Computed values

* H$_2$STh (Pmmn): r2SCAN volume 14.3 Å^3/atom
* HgO$_4$Si$_2$ (R$\bar{3}$m): HSE06 calculated E$_{gap}$ 2.90 eV
* Heusler Pd$_2$SnTi, (331) facet: r2SCAN E$_{vac}$ − E$_F$ 4.52 eV
* V$_4$Cd$_2$C$_3$ (vanadium cadmium carbide) (R$\bar{3}$m), ISPIN = 1: r2SCAN calculated E$_{gap}$ 0.00 eV
* AlBN$_4$Y$_2$ (I$\bar{4}$): HSE06 magnetic moment per atom 0.00 μB/atom
* H$_2$OZn (P2$_1$3), (100) facet: r2SCAN surface energy σ 0.17 J/m2
* Cm$_3$NbO$_7$ (C222$_1$): r2SCAN formation energy from the elements -3.42 eV/atom
* BaSr2CuSbTe2 (P63/mmc): r²SCAN+rVV10 compression modulus 42 GPa